Zr-Ru-Mn-Al compound ZrRuMnAl [F-43m, no. 216] / GGA-PBEsol / volume: 14.8 Å³ per atom
La-Ir-Pd compound LaIrPd [Imma, no. 74], +4.5% equibiaxial strain in (001) / r²SCAN / volume: 19.9 Å³ per atom